compound & symmetry & system & theory & remark & result \\
\hline
CrTiWN$_3$ & P3m1 & - & GGA-PBEsol & doubtful & ΔH$_f$ -0.8 eV/atom \\
Fe$_2$Ni & P$\bar{3}$m1 & - & GGA-PBE & - & N(E) within ~0.2 eV of E$_F$ 0.964 states/eV per atom; mean magnitude of the group velocity on the Fermi surface 3.005 10⁵ m/s; spin polarization around the Fermi energy -63.06 %; maximum site-projected spin moment 2.553 μ_B; energy difference ΔE with respect to the I4/mmm phase 59.52 meV per atom \\
Y$_2$GeSiO$_7$ & C2/m & C2/m order with 100% unlike pairs & HSE06@PBE & - & computed band gap 6.3 eV \\
CdInAlO$_4$ & R3m & -0.75% biaxial strain in the (0001) plane & GGA-PBEsol & - & lowest zone-center optical phonon frequency (negative if imaginary) 67.28 cm-1 \\